First-principles data

When the etch step (*Si)3SiBr + HBr(g) → (*Si)2SiBr2 + *SiH (HBr breaking the Si-Si back bond) on Si(111) surface with each topmost Si atom bonded to one H atom (in-plane cell area of 1.15 nm²) is calculated with r2SCAN+rVV10 (remark: its k-points omit Γ, so the gap may be too wide), the E_HOMO − E_vac of the slab before reaction is -5.25 eV and the energy of the lowest unoccupied state of the initial slab, referenced to vacuum is -3.82 eV.
We ran r2SCAN+rVV10 on the etch step (*N)2(*NH)ZrF + H2O(g) → (*N)2ZrF(OH)···*NH2 (H2O adding across the Zr-N back bond (to *NH); Zr in place of the reacting Si atom; the site also has a dative bond to *NH) on β-Si3N4(0001) with 6.0 NH2 and 6.0 NH per nm² (1.50 nm² cell) and found that its E_HOMO − E_vac of the slab before reaction is -4.55 eV, its energy of the lowest unoccupied state of the initial slab, referenced to vacuum is -0.72 eV and its Δμz per cell (TS − initial surface, z pointing out of the surface) is -0.06 e Å.